Computed values

Sr2MgPt3Si4 (P-4m2)
functional: r²SCAN
intensity reflection coefficient at 450 nm: 41 %
intensity reflection coefficient at 550 nm: 52 %
intensity reflection coefficient at 633 nm: 60 %
intensity reflection coefficient at 650 nm: 62 %

Ti2Ga2Al (P4/m)
functional: r²SCAN
E_f: -0.49 eV atom⁻¹

Rb2BaZn2Se4 (C2/m)
functional: r2SCAN+rVV10 shifted to the HSE06 gap
refractive index (589 nm, 4° from c): 2.26
refractive index at 589 nm nearly normal to the bc plane: 2.30
refractive index along the b axis at 589 nm: 2.31

La2Co (Pnma)
functional: r²SCAN
intensity reflection coefficient at 450 nm: 59 %
intensity reflection coefficient at 550 nm: 57 %
intensity reflection coefficient at 633 nm: 53 %
intensity reflection coefficient at 650 nm: 53 %

Ta3MoS8 (Cm)
functional: r2SCAN+rVV10
largest sphere-integrated spin magnetic moment: 0.32 Bohr magnetons

In(SO4)(OH) (C2/c)
functional: r²SCAN
computed smallest direct gap: 4.19 eV

I (Immm)
functional: r2SCAN+rVV10
DOS at the Fermi level: 0.47 per eV per atom

Bi2MoO4(TeO3)2 (C2/c)
functional: r2SCAN+rVV10
per-atom electron population of the occupied Bi(6s) states: 1.8
centroid of the occupied Bi 6s PDOS (E_VBM = 0): -8.07 eV
per-atom electron population of the occupied Bi(6p) states: 1.2
centroid of the occupied Bi 6p PDOS (E_VBM = 0): -4.08 eV
per-atom electron population of the occupied Mo(4d) states: 3.4
centroid of the occupied Mo 4d PDOS (E_VBM = 0): -4.51 eV

WMo2Cr (P4mm)
functional: r²SCAN
real part of the relative permittivity at 633 nm: 5.6
imaginary part of the dielectric function at 633 nm: 31

TiRh4Zn2Sn (P4/mmm)
functional: r²SCAN
computed E_g^SOC: 0.00 eV

Dy2ZnS4 (Pnma)
functional: r²SCAN
remark: 4f levels left out
band gap pressure coefficient: -22.9 meV/GPa
computed derivative of the band gap with respect to ln V: 1.65 eV
computed a_V (lowest direct gap): 1.65 eV
incompressibility K: 71.9 GPa

Rb2PbZnO4 (I-4)
functional: r²SCAN
energy above hull (E_hull): 30 meV atom⁻¹
E_coh: 3.53 eV atom⁻¹
mass density: 5.73 g cm⁻³
formation energy with SOC: -1.368 eV atom⁻¹

TiV5Mo6 (Immm)
functional: r²SCAN
minimum vanadium–molybdenum bond distance d_min: 2.63 Å
minimum titanium–molybdenum bond distance d_min: 2.68 Å

Pt3Ag3Au (P63/m)
functional: r²SCAN
electric field gradient V_zz at Ag: 1.99 ×10²¹ V/m²
quadrupole asymmetry parameter for silver: 0.93

Mn2Pd3Pt4 (C2/m)
functional: r²SCAN
elastic stiffness C46: 5.2 GPa

Pa3Be2Si4 (C2/m)
functional: r²SCAN
DOS at the Fermi level: 0.80 per eV per atom